First-principles data

r2SCAN run on tetragonal Al2Ga2Ni11Fe (P4/mmm, #123) finished: shear modulus = 92 GPa, Young's modulus = 240 GPa
r2SCAN run on RuPt4 (P4/nmm) finished: shear modulus = 83 GPa, Young's modulus = 228 GPa
PBEsol run on trigonal Al23O7 (P3m1, #156) finished: shear modulus = 54 GPa, Young's modulus = 139 GPa
r2SCAN run on LiHgAl3Si3O12 (P-1) finished: shear modulus = 62 GPa, Young's modulus = 157 GPa
r2SCAN run on monoclinic Cu4LaCa (C2/m, #12) finished: shear modulus = 18 GPa, Young's modulus = 50 GPa
r2SCAN run on orthorhombic CoLiP (Pnma, #62) finished: shear modulus = 70 GPa, Young's modulus = 177 GPa
r2SCAN run on Mg2Sn3O8 (R-3m) finished: shear modulus = 68 GPa, Young's modulus = 174 GPa
r²SCAN+U run on NiFe2O4 (P4122) finished: shear modulus = 75 GPa, Young's modulus = 201 GPa [observed: NiFe2O4 (Fd-3m): Young's modulus 180 GPa; NiFe2O4 (trevorite, Fd-3m): shear modulus 71.3 GPa (ultrasonic)]
r2SCAN run on Na4PbMgIn2Se2S6 (P2/m) finished: shear modulus = 29 GPa, Young's modulus = 73 GPa
r2SCAN run on hexagonal AlTi3B4 (P6_3/mmc, #194) finished: shear modulus = 177 GPa, Young's modulus = 406 GPa
PBEsol run on tetragonal Be2Ni3 (P4/mmm, #123) finished: shear modulus = 112 GPa, Young's modulus = 285 GPa
r²SCAN+rVV10 run on ZrOSe (P4/nmm) finished: shear modulus = 84 GPa, Young's modulus = 213 GPa
r²SCAN+rVV10 run on trigonal GeSb4Te4 (P-3m1, #164) finished: shear modulus = 25 GPa, Young's modulus = 61 GPa
r2SCAN run on monoclinic Cu5LiNa4O6F2 (P2_1/m, #11) finished: shear modulus = 24 GPa, Young's modulus = 60 GPa
r2SCAN run on cubic ThP2O7 (Pa-3, #205) finished: shear modulus = 30 GPa, Young's modulus = 83 GPa
r2SCAN run on Cu9Mg2GaSn4Te16 (P-4) finished: shear modulus = 21 GPa, Young's modulus = 54 GPa